Calculated properties

Crystal  Space group  Functional  Remark  Enthalpy of mixing ΔH_mix from the P3m1 end members WCrN2 and WCrP2 [meV per atom]
W2Cr2P3N  P3m1  DFT (r2SCAN)  doubtful: it includes the strain energy of another functional's geometry  103.1